First-principles data

formula, system, method, remark, "negative of the energy of occupied level 10 relative to vacuum, counted from the highest, degenerate levels grouped [eV]", "negative of the energy of occupied level 11 relative to vacuum, counted from the highest, degenerate levels grouped [eV]", "negative of the energy of occupied level 12 relative to vacuum, counted from the highest, degenerate levels grouped [eV]", "negative of the energy of occupied level 13 relative to vacuum, counted from the highest, degenerate levels grouped [eV]"
gaseous BMe(NMe3), name: methyl(trimethylamine)boron, G0W0@ωB97X-D3(BJ)//ωB97X-D3(BJ), not checked against measurements, 21.0, 22.0, 23.9, 30.1